tetragonal MgZrGa2 [P4/mmm, tetragonal], neutral magnesium-on-gallium antisite, 32-atom simulation cell / DFT (PBEsol) / density of electronic states g(E) within roughly 0.4 eV on either side of the Fermi level 0.319 states/eV per atom
hexagonal Zr2Co12P7 [P-6, hexagonal], niobium atom occupying a zirconium lattice site (18-fold site), 1/4 substitution / DFT (r2SCAN) / density of electronic states g(E) within roughly 0.4 eV on either side of the Fermi level 0.411 states/eV per atom / near-EF spin polarization 15.34 % / total magnetization of the cell 15.68 μB / largest atomic spin magnetic moment 1.249 μB
tetragonal Pt5AgSi [P4/mmm, tetragonal], arsenic atom occupying a silicon lattice site, 1/4 substitution / optB86b-vdW / density of electronic states g(E) within roughly 0.4 eV on either side of the Fermi level 0.729 states/eV per atom
tetragonal MnAgIn2Se4 [I-42m, tetragonal] / r²SCAN+rVV10 / density of electronic states g(E) within roughly 0.4 eV on either side of the Fermi level 0.305 states/eV per atom / near-EF spin polarization -29.19 % / largest atomic spin magnetic moment 4.343 μB
hexagonal Ti6PtSn2 [P-62m, hexagonal] / DFT (PBEsol) / density of electronic states g(E) within roughly 0.4 eV on either side of the Fermi level 1.051 states/eV per atom
triclinic NbMo3Se7Te [P1, triclinic], tungsten atom occupying a molybdenum lattice site (next to 5 Se and 1 Te), 1/6 substitution / mBEEF / density of electronic states g(E) within roughly 0.4 eV on either side of the Fermi level 0.375 states/eV per atom
In2Ga2NAs3 [Pmm2] / DFT (PBEsol) / density of electronic states g(E) within roughly 0.4 eV on either side of the Fermi level 0.074 states/eV per atom
Na2NiH4 [I4/mmm], Pd substituting for Ni, 1 in 9 / DFT (PBEsol) / density of electronic states g(E) within roughly 0.4 eV on either side of the Fermi level 0.155 states/eV per atom
monoclinic Y2AuZn5 [P2_1/m, monoclinic] / SG4 / density of electronic states g(E) within roughly 0.4 eV on either side of the Fermi level 0.534 states/eV per atom
monoclinic Ta2CrS6 [C2/m, monoclinic] / r²SCAN+rVV10 / density of electronic states g(E) within roughly 0.4 eV on either side of the Fermi level 0.261 states/eV per atom / near-EF spin polarization -36.58 % / largest atomic spin magnetic moment 2.647 μB
hexagonal W3P2N [P-62c, hexagonal] / mBEEF / density of electronic states g(E) within roughly 0.4 eV on either side of the Fermi level 0.473 states/eV per atom
hexagonal LaGaAl [P6_3/mmc, hexagonal] / BEEF-vdW / density of electronic states g(E) within roughly 0.4 eV on either side of the Fermi level 0.652 states/eV per atom